r2SCAN+SOC gives phosphorus at the carbon position (next to 3 Ta and 3 V) in monoclinic Ta₃V₂C₅ (C2/m, monoclinic) (1 in every 15 substituted) a mean density of states in a window of roughly ±0.4 eV centred on E_F of 0.350 states/eV per atom. MS0 gives tetragonal VW₂B₂ (P4/mbm, tetragonal) a mean density of states in a window of roughly ±0.4 eV centred on E_F of 0.407 states/eV per atom. PBEsol predicts that monoclinic Pb₄Se₃ (C2/m, monoclinic) has a mean density of states in a window of roughly ±0.4 eV centred on E_F of 0.361 states/eV per atom. r²SCAN gives a neutral nickel-on-manganese antisite in monoclinic Mn₂CoPtNi₈ (P2/m, monoclinic) (24 atoms/cell) a mean density of states in a window of roughly ±0.4 eV centred on E_F of 0.898 states/eV per atom, a spin polarization near E_F of -60.76 %, a total magnetization of the cell of 28.05 μB and a largest atomic spin magnetic moment of 3.667 μB. GAM predicts that Si substituting for Al in TiW2AlC2 (P63/mmc) (1 in 8) has a mean density of states in a window of roughly ±0.4 eV centred on E_F of 0.457 states/eV per atom. PBEsol gives bromine at the tellurium position in rhombohedral La₂AsTe (R3m, rhombohedral) (1 in every 13 substituted) a mean density of states in a window of roughly ±0.4 eV centred on E_F of 0.512 states/eV per atom. PBEsol predicts that A15 Cr₃Ir has a mean density of states in a window of roughly ±0.4 eV centred on E_F of 1.351 states/eV per atom. r²SCAN gives copper at the iridium position in hexagonal CaIr₂Al₉ (P6/mmm, hexagonal) (with 16.7% copper) a mean density of states in a window of roughly ±0.4 eV centred on E_F of 0.236 states/eV per atom. r²SCAN gives monoclinic Nb₂Mo₄IrAl (Pm, monoclinic) a mean density of states in a window of roughly ±0.4 eV centred on E_F of 0.945 states/eV per atom. vdW-DF-C09 gives a neutral oxygen monovacancy (next to 1 Sn) in cubic Ba₄SrSn₃O₁₂ (Im3̄m, cubic) (40 atoms/cell) a mean density of states in a window of roughly ±0.4 eV centred on E_F of 0.622 states/eV per atom. rVV10 predicts that monoclinic Mo₃VS₅Se₃ (Pm, monoclinic) has a mean density of states in a window of roughly ±0.4 eV centred on E_F of 0.375 states/eV per atom. r2SCAN+rVV10 gives a neutral germanium monovacancy in rhombohedral RuCo₃Ge₃Si (R3, rhombohedral) (32 atoms/cell) a mean density of states in a window of roughly ±0.4 eV centred on E_F of 0.316 states/eV per atom, a spin polarization near E_F of -10.07 %, a total magnetization of the cell of 9.938 μB and a largest atomic spin magnetic moment of 1.344 μB. r²SCAN predicts that a neutral Ru-on-Sc antisite in ScTaRuIr (F-43m) (32-atom cell) has a mean density of states in a window of roughly ±0.4 eV centred on E_F of 0.638 states/eV per atom. mBEEF predicts that tungsten at the vanadium position in hexagonal V₂MoB₆ (P6/mmm, hexagonal) (1 in every 6 substituted) has a mean density of states in a window of roughly ±0.4 eV centred on E_F of 0.399 states/eV per atom. r²SCAN predicts that CuRu11Ir15Co9 (P31m) has a mean density of states in a window of roughly ±0.4 eV centred on E_F of 0.963 states/eV per atom, a spin polarization near E_F of -1.61 % and a largest atomic spin magnetic moment of 1.960 μB. SCAN predicts that monoclinic ZrTaNb₉ (Cm, monoclinic) has a mean density of states in a window of roughly ±0.4 eV centred on E_F of 1.392 states/eV per atom.